Simulation summary

crystal  space group  theory  tuned fraction of short-range exact exchange [%]  spatial spread of the Wannier orbital on which the hybrid functional is tuned [Å²]
chalcopyrite MgSiAs2  I-42d  an optimally tuned hybrid (PBE-based)  28.8  3.30
monoclinic BaMo₃O₁₀  P2₁/c  an optimally tuned hybrid (PBE-based)  20.3  1.17
orthorhombic AgRb₂S₄Ta  Fddd  an optimally tuned hybrid (PBE-based)  29.4  2.25
orthorhombic B₄O₇Sr  Pmn2₁  an optimally tuned hybrid (PBE-based)  35.5  0.86
tetragonal Al₃CuP₂Se₂  P-4m2  an optimally tuned hybrid (PBE-based)  27.7  0.67
orthorhombic Au₂S₄SnSr  I222  an optimally tuned hybrid (PBE-based)  27.5  2.16
BiSc17Ir6O36  P1  an optimally tuned hybrid (PBE-based)  22.5  3.11
kesterite Ag₂GeS₄Zn  -  an optimally tuned hybrid (PBE-based)  27.1  2.24
InP  -  an optimally tuned hybrid (PBE-based)  21.8  3.82
monoclinic BiF₂₀Sb₃  C2  an optimally tuned hybrid (PBE-based)  41.6  0.56
monoclinic Ag₂Ba₂Te₃  C2/m  an optimally tuned hybrid (PBE-based)  37.3  3.54
ScInF6  R-3  an optimally tuned hybrid (PBE-based)  43.0  0.63